When Mg8PSe7 in Cm (far pair) is calculated with r²SCAN+D3(BJ), the total magnetic moment per cell is 2 Bohr magnetons and the maximum site-projected spin moment is 0.329 Bohr magnetons.